r²SCAN run on NdAuGa3 (I4mm), (110) surface finished: specific surface energy = 1.07 J/m2
r²SCAN run on (0 1 0) lead aluminate surface (Ama2) finished: specific surface energy = 1.15 J/m2
r²SCAN run on (1 1 0) B27 titanium monosilicide surface finished: specific surface energy = 1.91 J/m2
r²SCAN run on Cu3GaSe4 (I-42m), (112) surface finished: specific surface energy = 0.50 J/m2
r2SCAN+rVV10 run on (1 0 1) Mg2CdTe3 surface (Cc) finished: specific surface energy = 0.44 J/m2
r2SCAN+rVV10 run on (1 1 2) Ce5Sn3 surface (I4/mcm) finished: specific surface energy = 1.09 J/m2
vdW-DF3-opt2 run on (4 0 -3) Y2BC surface (C2/m) finished: specific surface energy = 1.19 J/m2
r2SCAN+rVV10 run on (0 0 1) ScAsTe3 surface (P2_1/m) finished: specific surface energy = 0.15 J/m2
r²SCAN run on CsSrP (Pnma), (100) surface finished: specific surface energy = 0.36 J/m2
r²SCAN run on (10-14) NaGdSe2 surface (R-3m) finished: specific surface energy = 0.43 J/m2
r2SCAN+rVV10 run on (1 0 0) Ga2TeSe2 surface (Cc) finished: specific surface energy = 0.53 J/m2
r²SCAN run on (0001) Sc4AgZn3 surface (R-3m) finished: specific surface energy = 1.42 J/m2
r²SCAN run on (1 1 1) Hg3Cd8CrTe12 surface (P1) finished: specific surface energy = 0.29 J/m2
r2SCAN+rVV10 run on (1 0 2) barium trisulfide surface (P-42_1m) finished: specific surface energy = 0.56 J/m2
r²SCAN run on (1 1 -1) BiInO4 surface (P2_1/c) (remark: may be polar) finished: specific surface energy = 1.13 J/m2
r2SCAN+rVV10 run on (1 1 0) CuZn2GaS4 surface (I-42m) finished: specific surface energy = 0.71 J/m2